Tl2SiCl6 (space group Fm-3m) (temperature: 600, doping: 21) was studied in r²SCAN's bands with HSE06's correction to the gap (without spin-orbit coupling), where its calculated bandgap used in the calculation (negative if the bands overlap) equals 3.87 eV.
Na3Cu3P2 (space group R-3m) (temperature: 300, doping: 20) was studied in r²SCAN's bands with HSE06's correction to the gap (without spin-orbit coupling), where its calculated bandgap used in the calculation (negative if the bands overlap) equals 1.00 eV.
Within r²SCAN's bands with HSE06's correction to the gap (without spin-orbit coupling), Ba2ZnCl6 (space group Fm-3m) (temperature: 600, doping: 21) is found to have a calculated bandgap used in the calculation (negative if the bands overlap) of 5.13 eV.
Within r²SCAN's bands with HSE06's correction to the gap (without spin-orbit coupling), NiHfS2 (space group P63mc) (temperature: 600, doping: 21) is found to have a calculated bandgap used in the calculation (negative if the bands overlap) of 0.73 eV.